Calculated properties

3C-SiC (F-43m), B on Si's site next to a vacancy of Si, in its lowest form at each charge by r²SCAN (remark: the spin is unsure; the pair may not be bound; not checked against measurements) => relaxation volume for q = -2, EF at the VBM -3.3 Å^3, charge-state -2 relaxation volume, Fermi level pinned to the conduction band edge -2.4 Å^3, lowest (most negative or least positive) strain derivative of the formation energy among defect orientations, (001) biaxial tension, charge state -2, Fermi level at the valence band maximum 33 meV/%, max. slope of formation energy vs. (001) biaxial tensile strain across orientational variants of the defect, q = -2, EF = VBM 79 meV/%, strain sensitivity of the defect formation energy under [110] uniaxial tensile stress, signed minimum over orientations (q = -2, Fermi level at VBM) 3 meV/%, max. dE_f/dε over orientations (uniaxial stress ∥ [110], tensile ε > 0, q = -2, EF = E_VBM) 54 meV/%
Ti2CN (I4_1/amd, #141), F_i, most stable site, F takes a site of N and pushes that atom out, F next to 6 Ti and 2 C and 1 N, one N atom moved from its own site to a site of C, host C displaced off the lattice sites by r²SCAN (remark: rough, from a coarse k-mesh) => Ω_rel 10.9 Å^3
zincblende gallium arsenide, Be_Ga-Sn_Ga associate, lowest-energy configuration for each charge state by DD-r²SCAN => Ω_rel at q = 0 -1.4 Å^3, lower bound over defect orientations of the formation energy change per unit tensile biaxial strain in the (001) plane, defect charge 0 7 meV/%, max. slope of formation energy vs. (001) biaxial tensile strain across orientational variants of the defect, charge 0 8 meV/%, strain derivative of the defect formation energy under uniaxial tension along [110], charge state 0 4 meV/%
α-Al2O3 (R-3c), Ge on Al's site next to La on Al's site, in its lowest form at each charge by HSE (remark: not checked against measurements) => relaxation volume for q = -1, EF at the VBM 28.9 Å^3, charge-state -1 relaxation volume, Fermi level pinned to the conduction band edge 20.7 Å^3, sensitivity of the defect formation energy to biaxial tensile strain in the (001) plane, charge state -1, electron chemical potential at the VBM -1079 meV/%, strain sensitivity of the defect formation energy under [100] uniaxial tensile stress, signed minimum over orientations (q = -1, Fermi level at VBM) -401 meV/%, max. dE_f/dε over orientations (uniaxial stress ∥ [100], tensile ε > 0, q = -1, EF = E_VBM) -352 meV/%
zincblende boron arsenide, Si_B-V_B associate, lowest-energy configuration for each charge state by HSE (remark: the spin is unsure; not checked against measurements) => Ω_rel at q = 0 11.2 Å^3, lower bound over defect orientations of the formation energy change per unit tensile biaxial strain in the (001) plane, defect charge 0 -195 meV/%, max. slope of formation energy vs. (001) biaxial tensile strain across orientational variants of the defect, charge 0 -74 meV/%, dE_f/dε for uniaxial stress ∥ [110] (ε > 0 in tension, q = 0, min. over orientations) -112 meV/%, highest slope of formation energy vs. tensile strain among defect orientations, uniaxial stress along [110], charge 0 -35 meV/%
rocksalt tantalum carbide, Au_Ta-V_Ta associate, minimum-energy geometry along the jump path by GGA-PBEsol (remark: a rival form or path lies close; not checked against measurements) => Ω_rel 4.3 Å^3
beta-gallium(III) oxide (C2/m, #12), Be_Ga-Ca_Ga associate, lowest-energy configuration for each charge state by DD-r²SCAN (remark: the pair may not be bound; not checked against measurements) => relaxation volume for q = -2, EF at the VBM 6.0 Å^3, charge-state -2 relaxation volume, Fermi level pinned to the conduction band edge -8.4 Å^3, sensitivity of the defect formation energy to biaxial tensile strain in the (001) plane, charge state -2, electron chemical potential at the VBM -151 meV/%, formation energy strain slope, uniaxial tension ∥ [100], q = -2, EF − E_VBM = 0 -42 meV/%
Si2N2O (Cmc21), C on N's site next to P on Si's site, in its lowest form at each charge by DD-r²SCAN (remark: the pair may not be bound; not checked against measurements) => relaxation volume for q = -2, EF at the VBM 14.6 Å^3, charge-state -2 relaxation volume, Fermi level pinned to the conduction band edge -5.6 Å^3, sensitivity of the defect formation energy to biaxial tensile strain in the (001) plane, charge state -2, electron chemical potential at the VBM -270 meV/%, formation energy strain slope, uniaxial tension ∥ [100], q = -2, EF − E_VBM = 0 -76 meV/%